HISS gives W5Ag (Cmmm, orthorhombic) a density of states N(E) averaged over approximately EF ± 0.4 eV of 0.511 states/eV per atom. DFT-r2SCAN gives HfTiGe (Ima2, orthorhombic) a density of states N(E) averaged over approximately EF ± 0.4 eV of 0.489 states/eV per atom, a maximum phonon frequency at Γ (simulation cell) of 293.6 cm-1 and a mixing enthalpy with respect to I4/mcm Hf2Ge and I4/mcm Ti2Ge of 26.73 meV/atom. r²SCAN+SOC predicts that VCr2S6 (P-31m, trigonal) has a density of states N(E) averaged over approximately EF ± 0.4 eV of 0.467 states/eV per atom, a maximum local spin moment of 2.745 μ_B and a magnitude of the largest atomic orbital magnetic moment of 0.029 μ_B. DFT-r2SCAN predicts that ScZrRuCu (Imm2) has a density of states N(E) averaged over approximately EF ± 0.4 eV of 0.624 states/eV per atom and a maximum phonon frequency at Γ (simulation cell) of 258.4 cm-1. TM predicts that ordered Ba0.5Sr0.5Au2AgZn2 (C2/m, monoclinic) has a density of states N(E) averaged over approximately EF ± 0.4 eV of 0.385 states/eV per atom. DFT-r2SCAN predicts that Ir3WO8 (Immm, orthorhombic) has a density of states N(E) averaged over approximately EF ± 0.4 eV of 0.349 states/eV per atom, a spin polarization near the Fermi level of 24.05 %, a maximum phonon frequency at Γ (simulation cell) of 772.7 cm-1 and a maximum local spin moment of 0.358 μ_B. DFT-PBEsol predicts that Zr2MnB4 (Immm, orthorhombic) has a density of states N(E) averaged over approximately EF ± 0.4 eV of 0.496 states/eV per atom, a spin polarization near the Fermi level of 10.88 %, a shear modulus (VRH average) of 117.8 GPa, a Hill Young's modulus EH of 292.7 GPa, a maximum phonon frequency at Γ (simulation cell) of 919.5 cm-1 and a maximum local spin moment of 1.975 μ_B. DFT-PBEsol predicts that WRu2Ni (P4/mmm) has a density of states N(E) averaged over approximately EF ± 0.4 eV of 0.711 states/eV per atom.